According to DFT-r2SCAN, TiPt12In3 (Im-3m) has a magnetic moment per atom of 0.0 μ_B/atom. According to DFT-r2SCAN, the (001) facet of Ti₂TaTl (P4/mmm) has a surface energy γ of 1.4 J/m². At the DFT-r2SCAN level, AlGeSe3 (P-31m) shows a clamped-ion permittivity ε_∞ computed with the r2SCAN functional of 7.67. According to r2SCAN+U, franklinite (zinc ferrite) has a magnetic moment per atom of 0.0 μ_B/atom. At the DFT-r2SCAN level, P at infinite dilution in B20 nickel monosilicide (P2₁3) shows an enthalpy of dissolution per P atom of 0.80 eV, a solution energy of P at the solubility limit of 1.09 eV and a P solute misfit volume ΔV of 1.5 Å³. At the DFT-r2SCAN level, TiVGeC (P-3m1) shows a bulk elastic modulus of 183 GPa. At the DFT-r2SCAN level, Li7In2 (P-3m1) shows a modulus of elasticity in shear of 12 GPa and a modulus of elasticity of 30 GPa. At the DFT-r2SCAN level, the (411) facet of CuAl₈ (I4/mmm) shows a work function φ of 4.2 eV. At the r2SCAN+rVV10 level, Sr₂CuO₄ (I4/mmm) shows a modulus of elasticity in shear of 69 GPa and a modulus of elasticity of 176 GPa. According to DFT-HSE06, Hg₂SiO₄ (Fddd) has a calculated bandgap energy of 3.0 eV. According to r2SCAN+rVV10, the (010) surface of CsAuTe2Se (C2/c) has an ionization energy of 4.2 eV. At the DFT-r2SCAN level, ZrAgZn (P4/nmm) shows a ⟨γ⟩_Wulff of 1.257 J/m², a percentage of total facet area from the dominant form in the equilibrium morphology of 31 %, an equilibrium morphology flatness of 1.37, a crystal elongation from the Wulff construction of 1, an ECS sphericity of 0.92 and a formation energy of a 5-nanometer particle of 0.066 eV atom⁻¹. At the learned potential, on a structure that it relaxed and DFT didn't level, the (10-10) facet of Ti₁₀Ga₃Sb₃ (P-62m) shows a CO adsorption energy E_ads by machine-learned force field (MLFF-optimised geometry, not re-optimised with DFT) of -2.08 eV. According to DFT-r2SCAN, VRuP₂ (Pmc2₁) has a highest magnetic moment on any atom of 0.65 μ_B, a net magnetization of 0.00 T, an abs(P(E_F)) of 0.00 % and an energy of the lowest non-ferromagnetic order relative to the ferromagnetic state of -10 meV per magnetic atom. At the DFT-r2SCAN level, the (211) surface of BeSiP2 (I-42d) shows a surface energy γ of 1.3 J/m². At the an optimally tuned hybrid with spin-orbit coupling level, Cs₂AgNbS₄ (Fddd) shows a calculated bandgap energy of 4.0 eV. At the DFT-HSE06 level, Mg4ZnO5 (Cmc21) shows a V/N of 12 Å³/atom. According to DFT-r2SCAN, Sr₆ZnHf(BO₃)₆ (R-3) has a ρ of 4.78 g/cm^3, a signed distance to the hull of all other phases (positive above) of 18 meV atom⁻¹ and a cohesive energy of the solid of 6.34 eV atom⁻¹. According to r2SCAN, against HSE06's band edges, a Mg atom occupying a Ga lattice site (Mg_Ga) in CuCdGaS₃ (Cm) has an acceptor energy level E_A measured from the top of the valence band of 0.53 eV, a trap depth of the deepest defect level, relative to the nearest band edge of 0.53 eV, a defect emission peak energy of 0.82 eV and a classical barrier for nonradiative carrier capture of 2.48 eV. At the DFT-r2SCAN level, Se at infinite dilution in ZrTa₅C₆ (C2/m) shows a solution energy of Se on the C site of 2.61 eV, a solution energy of Se on the C site at saturation of 4.10 eV and a change in supercell volume on replacing one carbon atom with selenium of 14.6 Å³. According to r2SCAN+rVV10, α-strontium metatantalate has a ρ of 7.72 g/cm^3, a signed distance to the hull of all other phases (positive above) of -33 meV atom⁻¹ and a cohesive energy of the solid of 7.31 eV atom⁻¹. According to DFT-r2SCAN, BiMoO₄ (P2₁/c) has a ρ of 7.40 g/cm^3 and a cohesive energy of the solid of 5.00 eV atom⁻¹. At the DFT-r2SCAN level, Zr₆ZnGa (Pm-3) shows a heat of formation of -0.2 eV atom⁻¹. According to r2SCAN+rVV10, the (210) surface of HoRuGa3 (Pm-3m) has a surface energy γ of 1.8 J/m². At the DFT-r2SCAN level, HfMoN₂ (Pnma) shows a heat of formation of -1.3 eV atom⁻¹. According to DFT-r2SCAN, the (111) facet of Zr₃Al (Pm-3m) (remark: on (111), with the saddle 0.70 eV below the gas) has a DFT-r2SCAN reaction barrier for H₂O dissociation starting from the free molecule and clean surface of 0.00 eV. At the DFT-r2SCAN level, Ta5Si3F (P63/mcm) shows a heat of formation of -0.7 eV atom⁻¹. According to the study of a defect (r2SCAN+rVV10, against HSE06's band edges), the H interstitial (Hᵢ) in spinel MgSc₂Te₄ has an E_f(H_i⁺, E_F = E_VBM) of 1.13 eV and a defect formation energy for a midgap Fermi level, minimized over the allowed atomic chemical potentials of 1.70 eV. According to DFT-r2SCAN, magnesium pyrosulfate (P-1) has a ρ of 2.48 g/cm^3, a signed distance to the hull of all other phases (positive above) of -73 meV atom⁻¹ and a cohesive energy of the solid of 4.51 eV atom⁻¹. At the r2SCAN+rVV10 level, Cu2CdGeSe4 (Pmn21) shows a V/N of 23 Å³/atom. According to DFT-r2SCAN, the (111) surface of NiCd (Fd-3m) has a work function φ of 4.0 eV. According to r2SCAN+rVV10, the (103) surface of MgZnSn2As4 (I-4) has a surface energy γ of 0.8 J/m².